Computed values

Compound	Symmetry	Case	Method	Result
N1 Ti1	Fm-3m	step along [011] on the (100) surface, unreconstructed single-layer step, vicinal (5 -1 1) surface, terrace width 7.4 Å, most stable edge termination in PBEsol at mid-range chemical potentials, lowest-coordinated atom 3-fold N, excess of 0.5 N atoms per period relative to bulk plus terraces	GGA-PBEsol	drop in ledge energy per repeat length on geometry optimization 658 meV; number of extra broken bonds per step period relative to the terraces (2.53 Å cutoff) 2; unit cell length along the step edge 2.98 Å; step height h 2.11 Å
Cu	Fm-3m	step along [010] on the (100) surface, unreconstructed, monatomic step, from vicinal (701), terrace width 12.5 Å	GGA-PBEsol	drop in ledge energy per repeat length on geometry optimization 58 meV; number of extra broken bonds per step period relative to the terraces (3.03 Å cutoff) 2; unit cell length along the step edge 3.57 Å; step height h 1.78 Å
CoSi2	-	B step (close-packed, with a triangular microfacet) on the (111) surface, fluorite structure, unreconstructed, terrace ending in a whole Si-Co-Si layer, one layer high, from the vicinal (331) surface with terraces 7.6 Å wide, third lowest-energy edge termination in PBEsol at midway chemical potentials, whose least coordinated atom is Co with 4 neighbours, with 1 fewer Si atom per period than the crystal and its terraces would have	GGA-PBEsol	drop in ledge energy per repeat length on geometry optimization 73 meV; number of extra broken bonds per step period relative to the terraces (2.76 Å cutoff) 3.33; unit cell length along the step edge 3.76 Å; step height h 3.07 Å
Mo	Im-3m	step along [1-10] on the (110) surface, unreconstructed, monatomic step, from vicinal (9 9 -2), terrace width 14.1 Å	GGA-PBEsol	drop in ledge energy per repeat length on geometry optimization 387 meV; number of extra broken bonds per step period relative to the terraces (3.25 Å cutoff) 4; unit cell length along the step edge 4.42 Å; step height h 2.21 Å
NiAl	Pm-3m	step along [011] on the Al-ended (100) surface, unreconstructed, one layer high, from the vicinal (5 -1 1) surface with terraces 10.1 Å wide, third lowest-energy edge termination in PBEsol at midway chemical potentials, whose least coordinated atom is Al with 4 neighbours, with 1 more Al atom per period than the crystal and its terraces would have	GGA-PBEsol	drop in ledge energy per repeat length on geometry optimization 115 meV; number of extra broken bonds per step period relative to the terraces (2.98 Å cutoff) 12; unit cell length along the step edge 4.05 Å; step height h 2.86 Å
Mo1 Si2	-	step along [1-10] on the (110) surface, C11b structure, unreconstructed, one layer high, from the vicinal (1 1 -1) surface with terraces 7.8 Å wide, third lowest-energy edge termination in PBEsol at midway chemical potentials, whose least coordinated atom is Mo with 5 neighbours, with 1 fewer Si atom per period than the crystal and its terraces would have	GGA-PBEsol	drop in ledge energy per repeat length on geometry optimization 215 meV; number of extra broken bonds per step period relative to the terraces (3.13 Å cutoff) 4; unit cell length along the step edge 4.51 Å; step height h 2.26 Å
Ta	Im-3m	step along [1-10] on the (110) surface, unreconstructed, one layer high, from the vicinal (9 9 -2) surface with terraces 14.8 Å wide	GGA-PBEsol	drop in ledge energy per repeat length on geometry optimization 392 meV; number of extra broken bonds per step period relative to the terraces (3.41 Å cutoff) 4; unit cell length along the step edge 4.64 Å; step height h 2.32 Å
Pb	Fm-3m	step along [011] on the (100) surface, unreconstructed, one layer high, from the vicinal (9 -1 1) surface with terraces 15.7 Å wide	GGA-PBEsol	drop in ledge energy per repeat length on geometry optimization 35 meV; number of extra broken bonds per step period relative to the terraces (4.18 Å cutoff) 1; unit cell length along the step edge 3.49 Å; step height h 2.46 Å